DFT results

* beta-SiC, interstitial Mn (Mn_i), 1 × 10^20 defects per cm^3, each with charge +2 and 5 unpaired electrons, no phonon scattering by free carriers: r²SCAN + T-matrix and Boltzmann transport (remark: this method missed its lab check on dopants that give free carriers; the defect's scattering is probably a little low; leaves out scattering by the defect's spin or reorientation; may not be converged in the phonon mesh) reduction of the lattice thermal conductivity at 300 K 56 %, added thermal resistivity at 300 K 2.5 m K/kW